First-principles data

formula	space group	functional	remark	result
dicalcium germanate (Ca2GeO4)	P2_1/c	PBE+D3(BJ)	-	ΔHf -2.58 eV atom⁻¹
BiMnO3	R3	MACE-MPA-0 (machine-learned potential)	not the ground state; doubtful	volume 12.8 Å3/atom